We ran HSE06 (relaxed in HSE06) on oxygen vacancy in amorphous indium–gallium–zinc oxide (In:Ga:Zn atomic ratio 1:1:2) (remark: a learned potential made the glass; not checked against measurements) and found that its sample-to-sample standard deviation of the long-range migration barrier out of the deepest site, charge state +2 is 0.16 eV.